First-principles data

Cs3Sm2HoTe6 [C2/m]; r²SCAN+rVV10; distance between the nearest holmium and tellurium atoms: 3.09 Å; distance between the nearest samarium and tellurium atoms: 3.15 Å; distance between the nearest cesium and tellurium atoms: 3.76 Å
BaRh6Sb4 [P-6m2]; DFT-r2SCAN; distance between the nearest rhodium and antimony atoms: 2.64 Å; distance between the nearest barium and antimony atoms: 3.29 Å
tetragonal Cs3Ag2I2Br3 [I4/mmm, tetragonal]; r²SCAN+rVV10; distance between the nearest silver and bromine atoms: 2.63 Å; distance between the nearest silver and iodine atoms: 2.93 Å; distance between the nearest cesium and bromine atoms: 3.41 Å
tetragonal Nb5Ir4Au [P4/mmm, tetragonal]; DFT-r2SCAN; distance between the nearest niobium and iridium atoms: 2.77 Å; shortest Au–Au distance: 2.86 Å
hexagonal Sc5Sn3Se [P6_3/mcm, hexagonal]; DFT-r2SCAN; distance between the nearest scandium and selenium atoms: 2.68 Å; distance between the nearest scandium and tin atoms: 2.99 Å
tetragonal ScSnTaO6 [P4_2nm, tetragonal]; DFT-r2SCAN; distance between the nearest tantalum and oxygen atoms: 1.97 Å; distance between the nearest tin and oxygen atoms: 2.06 Å; distance between the nearest scandium and oxygen atoms: 2.09 Å
tetragonal La5Ag2Al [I4/mcm, tetragonal]; DFT-r2SCAN; shortest Ag–Ag distance: 3.05 Å; distance between the nearest lanthanum and silver atoms: 3.22 Å; distance between the nearest lanthanum and aluminum atoms: 3.36 Å
trigonal Li3TmAs2 [P-3m1, trigonal]; DFT-r2SCAN; distance between the nearest lithium and arsenic atoms: 2.52 Å; shortest Li–Li distance: 2.62 Å; distance between the nearest thulium and arsenic atoms: 2.93 Å